DFT results

- Zn$_4$MgCa$_2$ON$_4$ (space group P2$_1$/m): DFT-r2SCAN magnetic moment 0.0 μB/atom
- SnAl$_4$Ga$_2$LiAs$_7$ (space group P3m1): DFT-r2SCAN magnetic moment 0.0 μB/atom
- TiHfZn$_2$N$_4$ (space group Cc): DFT-r2SCAN magnetic moment 0.0 μB/atom
- ScYSe$_2$ (space group R3m): DFT-r2SCAN magnetic moment 0.0 μB/atom
- Au$_2$CuO$_4$ (space group I4$_1$/a): r2SCAN+U magnetic moment 0.1 μB/atom
- LaSr$_2$O$_3$ (space group C2/m): r2SCAN+rVV10 magnetic moment 0.0 μB/atom
- Te$_3$S (space group P3$_1$21): r2SCAN+rVV10 magnetic moment 0.0 μB/atom
- Mg3GeBr3 (space group Pm-3m): DFT-PBEsol (remark: the magnetic order is undecided) magnetic moment 0.0 μB/atom